Calculated properties

Pb$_3$HfZrTiO$_9$ (space group P3m1, #156) / SevenNet-0 (machine-learned potential) / energy of formation: -2.46 eV/atom
Bi$_2$O$_2$Se (space group I4/mmm, #139), neutral Bi-on-Se antisite, supercell size: 25 atoms, reference: pure elements / GGA-PBEsol (remark: doubtful: it includes the strain energy of another functional's geometry) / defect formation energy: 2.52 eV
Sn$_2$CSi$_9$ (space group P3, #143) / MACE-MPA-0 (machine-learned potential) / shear modulus (Hill average): 30.51 GPa / Young's modulus (Hill average): 78.43 GPa / elastic constant C11: 103.9 GPa / elastic constant C12: 45.45 GPa / elastic constant C13: 30.82 GPa / elastic constant C33: 126.3 GPa
ReMo$_3$S$_5$Se$_3$ (space group Pm, #6) / r²SCAN+rVV10 (remark: doubtful: it includes the strain energy of another functional's geometry) / energy of mixing from Mo4S5Se3 and Re4S5Se3 in the Pm structure: 27.62 meV/atom
Zr$_3$Ti$_2$VC$_6$(010) surface (space group C2/m, #12), 4.8-Å-thick slab / r²SCAN / density of states within about 0.2 eV of the Fermi level: 0.524 states/eV per atom
MgY2 (space group R32), Sc substituting for Y (next to 4 Mg and 8 Y), 1 in 16 / GGA-PBEsol / lattice constant a: 5.889 Å / lattice constant c: 16.71 Å / mean distance from the doped site to its 12 nearest neighbours: 3.371 Å / change in volume per atom: -1.167 %
BaAu$_2$ (space group P6/mmm, #191) / GGA-PBE / mean Fermi velocity: 6.891 10⁵ m/s
SrCuO2 (space group Cmcm), neutral O vacancy (6-fold site), 32-atom cell, from the pure elements / GGA-PBEsol / defect formation energy: 3.95 eV
RuNi$_2$Si$_6$(100) surface (space group I4/mmm, #139), 3.9-Å-thick slab / r²SCAN / work function: 4.51 eV
MnP-type PtGe(001) surface (space group Pnma, #62), 6.0-Å-thick slab / LDA / density of states within about 0.2 eV of the Fermi level: 0.439 states/eV per atom
TiRuO$_4$(010) surface (space group Cmmm, #65), 10.0-Å-thick slab / GGA-PBE / surface energy: 0.57 J/m2
fluorite-type PtAl$_2$(111) surface, 6.8-Å-thick slab / GGA-PBEsol / mean distance to the nearest neighbour: 2.494 Å / distance between the film's outermost nuclei: 4.578 Å / shortest distance between two atoms: 2.487 Å
MoFe$_2$B$_4$(001) surface (space group Immm, #71), 12.5-Å-thick slab / GGA-PBEsol / net moment: 0.32 μB/atom
GeSiC$_2$ (space group P$\bar{4}$m2, #115), In replacing Ge, 1 in every 8 substituted / r²SCAN / substitution energy: 2.76 eV
orthorhombic PdSi(010) surface, 6.9-Å-thick slab / GGA-PBE / surface energy: 1.32 J/m2
WMoSi4 (space group C2/m), (100) surface, 7.8 Å film / RPBE / work function: 4.33 eV
pyrite-type ZnSe$_2$, Br replacing Se, 1 in every 16 substituted / GGA-PBEsol / substitution energy: 0.22 eV
rock-salt InN / GGA-PBEsol (remark: doubtful) / mean distance to the nearest neighbour: 2.325 Å
Mg$_4$AsCl$_5$ (space group P$\bar{6}$2m, #189) / r²SCAN / elastic constant C44: 15.27 GPa / Poisson's ratio (Hill average): 0.361
RuIrPtNiAl$_4$ (space group Pmmm, #47), Au replacing Pt, 1 in every 4 substituted / GGA-PBEsol / density of states within about 0.4 eV of the Fermi level: 0.356 states/eV per atom
beta-InSe / r²SCAN+rVV10 (remark: doubtful: it includes the strain energy of another functional's geometry) / energy of formation: -0.65 eV/atom; vs lab value: InSe (rhombohedral, R3m): formation enthalpy = -118 kJ/mol (298 K)
diamond-cubic Ge (space group Fd-3m), (001) surface, 5.7 Å film, hydrogen-capped / GGA-PBE / ionization energy: 5.11 eV
MnP-type PdGe(010) surface (space group Pnma, #62), 7.1-Å-thick slab / GGA-PBE / density of states within about 0.4 eV of the Fermi level: 0.435 states/eV per atom
YScN2, (100) film, about 8 Å thick ({110} on the underlying cubic axes), with La for the outermost Y / GGA-PBE / mean distance to the nearest neighbour: 2.222 Å / height between the outermost atoms: 7.073 Å / distance from a replaced site to the nearest atom of the rest of the film: 2.275 Å